DFT results

tetragonal PdRu2Hf3 [P4/mmm, #123] by optB88-vdW (remark: doubtful: it includes the strain energy of another functional's geometry) -> formation energy per atom -0.75 eV atom⁻¹
hexagonal CuLaO2 [P63/mmc, #194] by PBEsol -> formation energy per atom -2.33 eV atom⁻¹
monoclinic Ga3In3Sb2P4 [Cm, #8] by r2SCAN+SOC (remark: doubtful: it includes the strain energy of another functional's geometry) -> formation energy per atom -0.30 eV atom⁻¹
HfZrAl [P63/mmc] by BEEF-vdW -> formation energy per atom -0.31 eV atom⁻¹